Relaxed structures from a DFT study of these cases:
- an O vacancy with added N near the interface of amorphous SiO2 on β-Ga2O3(-201)
- an O vacancy near the interface of amorphous SiO2 on β-Ga2O3(-201)

They can include metastable forms and reference structures, such as a clean host or a free molecule. Learned potentials proposed many of the starting structures, and made any amorphous part.

A periodic cell (Ga60NO155Si33, charge +3), relaxed in r2SCAN:
249
Lattice="10.5862 0 0 0.3246 10.5813 0 0 0 27.0751" pbc="T T T"
Ga 8.023 0.576 0.337
Ga 4.099 6.835 0.346
Ga 10.307 2.874 0.578
Ga 1.782 4.76 0.656
O 9.802 1.101 0.822
O 3.527 5.162 0.894
O 5.831 7.158 0.924
O 8.074 9.381 0.867
O 8.998 6.518 0.996
O 2.062 0.348 1.226
O 1.433 3.055 1.175
O 10.777 8.883 1.23
Ga 6.402 8.827 1.272
O 6.971 1.62 1.378
O 4.119 2.372 1.45
O 6.321 4.478 1.433
O 3.038 8.008 1.383
O 9.113 3.839 1.533
O 5.15 10.093 1.475
O 0.863 5.967 1.671
Ga 0.183 0.081 2.245
Ga 7.484 3.224 2.223
Ga 4.583 4.076 2.17
Ga 9.064 8.45 2.229
Ga 5.336 1.19 2.258
Ga 6.611 6.094 2.324
Ga 2.495 2.092 2.412
Ga 1.473 7.55 2.402
Ga 3.539 9.608 2.382
Ga 9.724 5.443 2.473
O 7.237 7.994 2.959
O 9.56 10.039 3.239
O 0.815 1.502 3.335
O 1.73 9.31 3.312
O 3.52 0.732 3.437
O 5.817 2.854 3.368
O 7.997 5.309 3.42
O 5.129 5.635 3.43
O 10.076 7.279 3.378
O 3.052 3.644 3.464
O 6.371 0.114 3.627
O 8.535 2.291 3.651
O 0.138 4.385 3.73
O 4.556 8.546 3.661
O 2.333 6.538 3.771
Ga 8.064 0.591 4.104
Ga 10.247 2.678 4.162
Ga 1.861 4.812 4.171
Ga 4.065 6.874 4.201
Ga 6.227 9.038 4.211
Ga 5.674 3.026 5.125
Ga 7.814 5.208 5.248
Ga 9.983 7.293 5.231
Ga 1.593 9.406 5.185
Ga 3.448 0.933 5.265
O 1.057 7.768 5.843
O 3.255 9.843 5.843
O 5.126 1.417 5.878
O 7.302 3.546 5.869
O 9.486 5.643 5.891
O 0.13 0.002 6.045
O 7.961 0.669 6.007
O 6.635 6.405 6.003
O 8.793 8.476 5.994
O 2.289 2.12 6.069
O 10.132 2.788 6.061
O 1.727 4.902 6.063
O 3.891 6.996 6.066
O 6.073 9.152 6.056
O 4.656 4.061 6.33
Ga 6.176 0.293 7.036
Ga 8.393 2.414 7.003
Ga 2.109 6.669 7.032
Ga 9.461 9.998 6.999
Ga 0.759 1.521 7.069
Ga 2.831 3.66 7.095
Ga 10.513 4.542 7.084
Ga 5.104 5.868 7.073
Ga 7.276 7.894 7.059
Ga 4.271 8.825 7.092
O 6.803 1.872 8.041
Ga 5.529 3.154 7.996
O 9.548 1.192 8.088
O 1.119 3.307 8.135
O 3.302 5.418 8.065
O 0.575 6.067 8.113
O 5.493 7.573 8.059
O 2.726 8.196 8.079
O 7.677 9.651 8.068
O 4.93 10.365 8.109
O 8.972 3.917 8.16
O 8.268 6.808 8.333
O 10.438 8.956 8.296
O 1.773 0.513 8.396
O 3.851 2.655 8.425
O 6.105 4.824 8.385
Ga 9.975 7.261 8.819
Ga 1.566 9.391 8.835
Ga 7.82 5.114 8.928
Ga 3.482 0.951 9.005
Ga 9.421 1.323 9.914
Ga 3.126 5.543 9.884
Ga 5.314 7.648 9.893
Ga 7.485 9.76 9.907
Ga 1.034 3.401 9.988
O 4.793 5.993 10.461
O 6.992 8.083 10.477
O 9.144 10.285 10.479
O 0.466 1.784 10.617
O 2.668 3.925 10.63
O 4.157 8.883 10.554
O 2.046 6.799 10.682
O 9.834 7.302 10.705
O 1.333 9.447 10.689
O 5.979 0.298 10.8
O 10.433 4.598 10.808
O 7.725 5.19 10.817
O 3.366 1.181 10.878
O 8.341 2.305 11.28
O 5.588 3.265 11.323
Ga 0.547 6.204 11.599
Ga 10.25 9.182 11.623
Ga 7.997 7.003 11.671
Ga 2.659 8.384 11.686
Ga 4.7 10.241 11.744
Ga 8.946 4.151 11.836
Ga 5.566 5.037 11.848
Ga 1.552 0.74 11.948
Ga 6.519 1.715 11.864
Ga 3.576 2.939 12.036
O 8.701 8.622 12.508
O 3.028 10.022 12.646
O 10.445 0.177 12.677
O 6.364 6.45 12.681
O 0.777 7.879 12.821
O 1.948 2.352 12.932
O 1.362 5.188 12.95
O 3.678 7.363 12.906
Ga 9.188 1.416 12.961
O 4.124 4.551 13.044
O 8.886 5.874 13.065
O 5.745 9.396 13.135
N 4.866 1.806 13.162
O 9.667 3.158 13.322
O 7.538 0.753 13.362
Ga 2.972 5.864 13.583
Ga 7.527 9.501 13.565
Ga 0.853 3.581 13.74
Ga 5.383 7.663 13.727
O 4.918 1.747 14.353
Si 8.458 6.577 14.533
Si 0.641 7.88 14.458
O 7.394 7.833 14.567
O 1.762 6.777 14.991
O 9.852 7.259 15.046
O 0.956 9.366 14.975
O 4.715 7.293 15.362
O 0.835 4.194 15.453
O 7.931 5.348 15.524
O 9.309 0.428 15.629
O 7.711 2.629 15.777
Si 1.557 5.489 16.049
O 3.165 5.195 16.1
Si 0.555 10.458 16.101
O 1.193 1.181 16.277
Si 7.251 4.099 16.275
O 5.646 4.169 16.275
Si 8.14 1.201 16.471
O 3.334 2.756 16.662
Si 4.751 8.05 16.754
O 6.867 0.296 16.875
Si 4.126 4.134 16.875
O 3.82 9.4 16.865
O 6.293 8.462 17.126
O 0.785 6.068 17.309
Si 2.099 1.992 17.384
O 0.533 9.613 17.455
O 8.895 1.65 17.828
O 7.825 4.122 17.949
O 4.137 7.141 17.968
Si 6.699 9.756 17.999
O 1.218 2.983 18.328
O 2.853 0.991 18.372
O 4.246 4.569 18.435
Si 3.737 10.073 18.359
O 9.043 6.303 18.64
Si 10.68 6.318 18.746
O 6.336 6.174 18.775
O 5.319 10.125 18.82
Si 8.357 2.715 18.883
Si 4.711 6.038 18.981
Si 0.943 9.247 18.981
O 7.956 9.493 18.994
Si 7.735 5.504 19.071
O 2.547 9.323 19.199
O 0.534 7.729 19.31
O 6.96 2.285 19.537
Si 0.592 3.539 19.727
O 0.596 5.151 19.713
O 9.605 3.097 19.782
O 10.501 10.181 19.835
Si 8.953 9.832 20.249
O 7.735 4.845 20.511
O 4.24 6.262 20.488
O 8.02 0.52 21.021
Si 6.827 1.59 21.035
O 1.31 3.097 21.073
O 5.376 0.933 21.205
O 9.052 8.6 21.288
O 3.226 10.347 21.709
Si 7.173 4.372 21.993
Si 4.297 5.707 22.027
O 7.208 2.758 22.077
O 5.629 4.787 22.119
Si 4.06 0.858 22.154
O 3.471 2.346 22.214
O 2.944 4.86 22.323
Si 2.266 3.39 22.359
O 0.841 8.84 22.528
Si 9.782 8.706 22.748
Si 2.12 9.82 22.836
O 8.187 5.027 23.04
O 4.464 6.931 23.05
O 1.16 0.619 23.36
O 9.226 10.069 23.442
O 4.576 0.491 23.636
O 9.272 7.402 23.558
O 1.394 3.153 23.727
O 3.054 9.222 24.007
Si 8.238 6.26 24.1
O 6.713 6.68 24.326
Si 0.852 1.781 24.412
Si 5.201 7.213 24.489
O 9.853 1.655 24.727
Si 4.379 9.939 24.651
O 5.477 8.79 24.807
Si 8.958 0.269 24.855
O 8.767 5.744 25.521
O 7.637 0.707 25.64
O 4.251 6.639 25.642
O 9.927 9.711 25.848
O 1.553 1.511 25.871
O 3.703 0.038 26.08
O 0.245 7.236 26.259
O 1.8 9.417 26.314
Si 0.371 8.791 26.643
Si 2.212 0.235 26.655
O 0.169 4.622 26.667
Si 9.813 6.027 26.696

A periodic cell (Ga60NO155Si33, charge +5), relaxed in HSE06:
249
Lattice="10.5862 0 0 0.3246 10.5813 0 0 0 27.0751" pbc="T T T"
Ga 8.049 0.574 0.311
Ga 4.129 6.839 0.328
Ga 10.326 2.884 0.569
Ga 1.796 4.769 0.636
O 9.815 1.116 0.816
O 3.541 5.173 0.873
O 5.848 7.163 0.94
O 8.099 9.39 0.873
O 9.024 6.513 0.992
O 2.081 0.344 1.214
O 1.453 3.063 1.154
O 10.802 8.883 1.232
Ga 6.431 8.827 1.256
O 7.001 1.612 1.37
O 4.138 2.376 1.439
O 6.34 4.488 1.435
O 3.074 8.006 1.388
O 5.183 10.091 1.489
O 9.145 3.833 1.557
O 0.899 5.957 1.695
Ga 4.595 4.084 2.132
Ga 0.202 0.094 2.223
Ga 5.359 1.198 2.224
Ga 7.501 3.222 2.187
Ga 9.085 8.469 2.232
Ga 6.624 6.1 2.327
Ga 2.512 2.102 2.388
Ga 1.502 7.56 2.38
Ga 3.559 9.616 2.364
Ga 9.744 5.454 2.459
O 7.254 8.02 2.965
O 9.584 10.058 3.236
O 0.826 1.518 3.315
O 5.834 2.859 3.338
O 1.755 9.318 3.308
O 3.529 0.745 3.43
O 3.064 3.66 3.439
O 8.018 5.342 3.424
O 5.148 5.647 3.436
O 10.093 7.295 3.375
O 6.376 0.149 3.655
O 8.532 2.314 3.669
O 4.561 8.574 3.684
O 0.145 4.412 3.751
O 2.345 6.568 3.789
Ga 8.082 0.605 4.082
Ga 10.256 2.695 4.121
Ga 1.878 4.834 4.128
Ga 4.083 6.892 4.183
Ga 6.236 9.062 4.192
Ga 5.707 3.031 5.079
Ga 3.489 0.938 5.244
Ga 7.844 5.211 5.236
Ga 10.025 7.297 5.213
Ga 1.646 9.405 5.165
O 5.149 1.452 5.905
O 7.307 3.559 5.889
O 9.503 5.667 5.903
O 1.083 7.789 5.862
O 3.288 9.866 5.869
O 8.003 0.66 6.007
O 10.159 2.788 6.042
O 1.761 4.917 6.046
O 6.684 6.401 6.038
O 8.86 8.463 6.043
O 2.342 2.115 6.088
O 3.933 7.02 6.069
O 6.115 9.155 6.062
O 0.516 10.568 6.066
O 4.689 4.078 6.3
Ga 6.227 0.294 7.013
Ga 0.79 1.53 7.031
Ga 8.433 2.411 6.983
Ga 10.546 4.553 7.037
Ga 2.145 6.685 7.007
Ga 9.52 10.001 6.988
Ga 2.866 3.68 7.054
Ga 5.141 5.88 7.058
Ga 7.325 7.893 7.051
Ga 4.314 8.828 7.083
Ga 5.579 3.158 7.863
O 6.839 1.871 8.03
O 3.337 5.443 8.048
O 9.595 1.193 8.076
O 1.149 3.322 8.093
O 9.014 3.929 8.149
O 0.615 6.067 8.119
O 5.524 7.573 8.083
O 2.768 8.207 8.101
O 7.716 9.643 8.071
O 4.977 10.369 8.132
O 1.801 0.546 8.43
O 3.908 2.708 8.422
O 6.12 4.813 8.393
O 8.286 6.825 8.394
O 10.478 8.98 8.365
Ga 10.014 7.262 8.803
Ga 1.617 9.414 8.829
Ga 3.523 1.005 8.918
Ga 7.839 5.103 8.905
Ga 3.149 5.575 9.844
Ga 9.46 1.338 9.887
Ga 1.018 3.446 9.906
Ga 5.359 7.584 9.899
Ga 7.562 9.709 9.881
O 4.813 5.939 10.512
O 6.992 8.093 10.548
O 9.175 10.314 10.505
O 0.504 1.827 10.591
O 2.654 3.958 10.571
O 4.182 8.816 10.603
O 2.065 6.805 10.693
O 9.868 7.327 10.722
O 6.066 0.283 10.82
O 10.466 4.612 10.823
O 7.714 5.172 10.84
O 1.432 9.525 10.758
O 3.448 1.21 10.876
O 8.339 2.445 10.986
Ga 0.558 6.216 11.604
Ga 10.272 9.211 11.633
Ga 4.766 10.241 11.605
Ga 6.788 1.73 11.657
O 5.54 3.078 11.73
Ga 8.031 6.973 11.674
Ga 2.68 8.324 11.692
Ga 1.521 0.765 11.824
Ga 8.972 4.083 11.764
Ga 3.551 3.007 11.904
Ga 5.573 4.997 11.927
O 8.717 8.65 12.514
O 10.473 0.214 12.703
O 6.36 6.429 12.72
O 3.099 10.136 12.678
O 0.794 7.932 12.838
O 2.061 2.341 12.919
O 4.069 4.534 13.03
O 1.386 5.214 12.951
O 3.661 7.391 12.984
O 8.894 5.9 13.082
O 5.688 9.456 13.14
O 7.508 0.825 13.268
O 9.707 3.076 13.268
Ga 9.278 1.296 13.486
Ga 7.484 9.524 13.47
Ga 0.883 3.595 13.678
Ga 2.979 5.873 13.671
Ga 5.41 7.666 13.756
N 3.604 0.556 13.995
Si 8.425 6.619 14.522
Si 0.598 7.927 14.469
O 7.353 7.882 14.526
O 3.207 0.331 14.981
O 1.688 6.813 15.007
O 9.793 7.35 15.043
O 0.917 9.426 14.995
O 0.808 4.188 15.396
O 4.717 7.32 15.385
O 9.305 0.617 15.484
O 7.899 5.397 15.521
O 7.632 2.671 15.75
O 3.121 5.218 15.989
Si 1.489 5.491 16.022
Si 0.526 10.528 16.111
O 5.609 4.22 16.237
O 1.164 1.239 16.289
Si 7.213 4.157 16.281
Si 8.087 1.274 16.467
O 3.298 2.8 16.582
O 6.891 0.278 16.844
Si 4.087 4.185 16.821
Si 4.765 8.04 16.796
O 3.833 9.388 16.886
O 6.303 8.464 17.146
O 0.716 6.015 17.29
Si 2.1 2.054 17.398
O 0.385 9.724 17.457
O 8.896 1.704 17.776
O 7.789 4.133 17.935
O 4.122 7.148 17.99
Si 6.704 9.759 18.019
O 2.913 1.036 18.304
O 1.248 3.032 18.348
O 4.17 4.595 18.377
Si 3.735 10.1 18.363
O 9.001 6.31 18.642
Si 10.635 6.332 18.732
O 6.294 6.144 18.783
O 5.316 10.141 18.809
Si 8.355 2.736 18.882
Si 4.672 6.026 18.998
Si 0.876 9.302 18.966
O 7.951 9.518 19.009
Si 7.704 5.506 19.089
O 2.479 9.408 19.14
O 0.504 7.767 19.206
O 6.986 2.247 19.528
O 9.619 3.115 19.743
Si 0.595 3.588 19.748
O 0.577 5.197 19.716
O 10.463 10.209 19.855
Si 8.928 9.83 20.294
O 7.723 4.811 20.501
O 4.197 6.224 20.494
Si 6.809 1.584 21.047
O 7.98 0.496 21.071
O 1.294 3.149 21.09
O 5.351 0.948 21.18
O 9.066 8.577 21.288
O 3.234 10.336 21.688
Si 7.164 4.365 22.004
Si 4.044 0.865 22.144
O 7.193 2.755 22.073
O 5.627 4.79 22.108
Si 4.291 5.702 22.05
O 3.446 2.346 22.178
Si 2.261 3.398 22.382
O 2.946 4.861 22.367
O 0.863 8.826 22.505
Si 9.813 8.675 22.747
Si 2.132 9.813 22.823
O 8.19 5.017 23.031
O 4.484 6.941 23.038
O 1.17 0.615 23.33
O 9.251 10.027 23.445
O 9.318 7.362 23.538
O 4.564 0.517 23.624
O 1.394 3.141 23.738
O 3.067 9.231 23.997
Si 8.258 6.252 24.089
O 6.744 6.705 24.294
Si 0.858 1.758 24.4
Si 5.234 7.234 24.469
Si 4.391 9.95 24.633
O 9.861 1.63 24.706
Si 8.972 0.247 24.843
O 5.502 8.813 24.765
O 8.771 5.742 25.515
O 7.651 0.689 25.622
O 4.301 6.664 25.631
O 1.559 1.482 25.853
O 9.945 9.714 25.86
O 3.719 0.026 26.073
O 0.255 7.233 26.261
O 1.82 9.398 26.317
Si 2.227 0.219 26.641
Si 0.387 8.786 26.642
O 0.174 4.629 26.672
Si 9.819 6.027 26.685

A periodic cell (Ga60NO155Si33, charge +4, net moment 1 μB), relaxed in HSE06:
249
Lattice="10.5862 0 0 0.3246 10.5813 0 0 0 27.0751" pbc="T T T"
Ga 8.028 0.571 0.311
Ga 4.111 6.833 0.346
Ga 10.305 2.885 0.581
Ga 1.778 4.765 0.65
O 9.794 1.116 0.813
O 3.522 5.166 0.885
O 5.83 7.16 0.948
O 8.075 9.387 0.87
O 9.007 6.521 0.995
O 2.061 0.347 1.21
O 1.434 3.057 1.158
O 10.784 8.889 1.23
Ga 6.41 8.825 1.273
O 6.974 1.612 1.361
O 4.116 2.371 1.444
O 6.318 4.482 1.44
O 3.047 8.005 1.385
O 9.115 3.841 1.547
O 5.156 10.088 1.484
O 0.868 5.964 1.683
Ga 4.576 4.077 2.148
Ga 0.179 0.09 2.227
Ga 5.337 1.192 2.23
Ga 7.48 3.216 2.193
Ga 9.065 8.463 2.229
Ga 6.603 6.094 2.335
Ga 2.491 2.095 2.397
Ga 1.481 7.554 2.391
Ga 3.537 9.611 2.372
Ga 9.72 5.453 2.469
O 7.235 8.016 2.966
O 9.56 10.053 3.231
O 0.803 1.513 3.314
O 5.814 2.85 3.344
O 1.732 9.312 3.308
O 3.506 0.736 3.433
O 3.043 3.651 3.444
O 7.995 5.338 3.428
O 5.124 5.639 3.436
O 10.072 7.291 3.374
O 6.361 0.134 3.64
O 8.519 2.3 3.654
O 10.717 4.396 3.736
O 4.548 8.557 3.671
O 2.33 6.548 3.777
Ga 8.06 0.597 4.091
Ga 10.236 2.686 4.139
Ga 1.857 4.82 4.148
Ga 4.062 6.882 4.195
Ga 6.216 9.055 4.203
Ga 5.679 3.021 5.09
Ga 7.811 5.206 5.247
Ga 9.986 7.294 5.218
Ga 1.61 9.4 5.173
Ga 3.455 0.93 5.254
O 1.055 7.773 5.843
O 5.124 1.433 5.889
O 7.287 3.545 5.874
O 9.48 5.653 5.888
O 3.262 9.848 5.854
O 7.973 0.657 6.006
O 10.131 2.78 6.047
O 6.641 6.395 6.028
O 8.807 8.462 6.021
O 2.302 2.11 6.078
O 1.731 4.902 6.052
O 3.897 7.003 6.068
O 6.079 9.149 6.06
O 0.478 10.568 6.058
O 4.657 4.062 6.305
Ga 6.186 0.286 7.026
Ga 8.403 2.406 6.997
Ga 2.11 6.674 7.013
Ga 9.476 9.996 6.987
Ga 0.763 1.518 7.052
Ga 2.83 3.662 7.072
Ga 10.511 4.544 7.054
Ga 5.103 5.872 7.071
Ga 7.279 7.889 7.057
Ga 4.273 8.826 7.099
Ga 5.536 3.146 7.882
O 6.803 1.866 8.024
O 9.568 1.188 8.087
O 1.116 3.307 8.107
O 8.97 3.928 8.132
O 3.303 5.427 8.051
O 0.575 6.066 8.104
O 5.481 7.566 8.082
O 2.72 8.2 8.081
O 7.67 9.638 8.075
O 4.939 10.369 8.12
O 10.432 8.961 8.313
O 1.786 0.525 8.418
O 3.87 2.676 8.418
O 6.09 4.8 8.385
O 8.25 6.803 8.358
Ga 9.966 7.257 8.789
Ga 1.563 9.402 8.822
Ga 7.804 5.095 8.916
Ga 3.498 0.977 8.982
Ga 9.45 1.308 9.913
Ga 1.014 3.397 9.937
Ga 3.128 5.56 9.856
Ga 5.307 7.607 9.913
Ga 7.492 9.711 9.898
O 4.799 5.934 10.496
O 6.973 8.06 10.516
O 9.123 10.293 10.492
O 0.502 1.775 10.609
O 2.644 3.939 10.577
O 4.164 8.865 10.573
O 2.055 6.792 10.699
O 9.816 7.294 10.69
O 1.314 9.459 10.69
O 10.426 4.582 10.783
O 7.688 5.152 10.832
O 6.01 0.266 10.854
O 3.448 1.232 10.9
O 8.324 2.417 11.011
Ga 0.516 6.206 11.548
Ga 10.232 9.191 11.613
Ga 6.755 1.706 11.67
O 5.542 3.088 11.715
Ga 7.987 6.954 11.673
Ga 2.644 8.395 11.678
Ga 4.685 10.246 11.744
Ga 8.951 4.072 11.772
Ga 1.504 0.742 11.935
Ga 3.538 2.96 11.926
Ga 5.551 4.984 11.911
O 8.691 8.616 12.496
O 3 10.048 12.615
O 10.418 0.182 12.705
O 6.342 6.4 12.725
O 0.767 7.901 12.812
O 2.006 2.347 12.91
O 1.295 5.191 12.906
O 3.658 7.374 12.917
O 4.025 4.524 13.008
O 8.873 5.867 13.066
O 5.701 9.368 13.122
O 7.488 0.793 13.291
O 9.675 3.068 13.29
Ga 9.25 1.285 13.487
Ga 2.897 5.876 13.498
Ga 7.471 9.482 13.483
Ga 0.859 3.575 13.686
Ga 5.365 7.633 13.748
N 4.494 1.412 13.944
Si 0.621 7.89 14.442
Si 8.443 6.595 14.514
O 7.373 7.846 14.537
O 4.698 0.955 14.956
O 1.729 6.766 14.954
O 9.824 7.303 15.023
O 0.931 9.381 14.985
O 0.899 4.168 15.398
O 4.719 7.298 15.39
O 9.365 0.639 15.489
O 7.937 5.379 15.531
O 7.655 2.672 15.777
Si 1.536 5.49 16.031
Si 0.607 10.525 16.069
O 1.264 1.222 16.224
O 3.134 5.269 16.195
O 5.636 4.246 16.283
Si 7.235 4.16 16.298
Si 8.15 1.278 16.478
O 3.369 2.824 16.637
Si 4.771 8.062 16.773
O 3.839 9.412 16.849
O 6.962 0.276 16.856
Si 4.127 4.213 16.912
O 6.317 8.482 17.114
O 0.666 6.046 17.231
Si 2.146 2.046 17.361
O 0.443 9.769 17.446
O 8.945 1.727 17.79
O 7.811 4.152 17.959
O 4.17 7.188 18.013
Si 6.73 9.759 18
O 2.92 1.039 18.315
O 1.252 3.008 18.306
Si 3.757 10.108 18.329
O 4.277 4.608 18.471
O 9.036 6.318 18.688
Si 10.669 6.342 18.705
O 6.347 6.215 18.837
O 5.34 10.155 18.782
Si 8.388 2.755 18.889
Si 0.915 9.313 18.946
Si 4.723 6.079 19.031
O 7.963 9.5 19.01
Si 7.732 5.52 19.114
O 2.517 9.408 19.134
O 0.544 7.775 19.179
O 7.022 2.249 19.534
O 9.65 3.151 19.75
Si 0.637 3.589 19.706
O 0.654 5.199 19.661
O 10.484 10.196 19.847
Si 8.948 9.82 20.28
O 7.736 4.804 20.519
O 4.23 6.286 20.524
Si 6.831 1.577 21.042
O 1.341 3.148 21.05
O 7.999 0.485 21.067
O 5.369 0.944 21.179
O 9.083 8.571 21.284
O 3.245 10.332 21.694
Si 7.17 4.356 22.013
Si 4.063 0.855 22.143
O 7.198 2.746 22.08
O 5.634 4.791 22.119
Si 4.304 5.712 22.058
O 3.464 2.336 22.199
Si 2.277 3.394 22.361
O 2.961 4.858 22.355
O 0.869 8.821 22.514
Si 9.817 8.67 22.745
Si 2.139 9.81 22.824
O 8.187 5.007 23.051
O 4.483 6.936 23.069
O 1.173 0.611 23.328
O 9.249 10.019 23.444
O 9.319 7.356 23.536
O 4.589 0.491 23.62
O 1.388 3.139 23.707
O 3.07 9.228 24
Si 8.259 6.251 24.097
O 6.747 6.714 24.305
Si 0.853 1.762 24.386
Si 5.233 7.226 24.496
Si 4.391 9.947 24.642
O 9.856 1.629 24.686
Si 8.968 0.248 24.839
O 5.489 8.804 24.81
O 8.769 5.746 25.524
O 7.647 0.694 25.616
O 4.301 6.64 25.65
O 1.547 1.493 25.845
O 9.935 9.716 25.86
O 3.705 0.046 26.067
O 0.247 7.238 26.263
O 1.809 9.408 26.311
Si 2.212 0.231 26.639
Si 0.379 8.79 26.644
O 0.163 4.628 26.674
Si 9.814 6.031 26.698
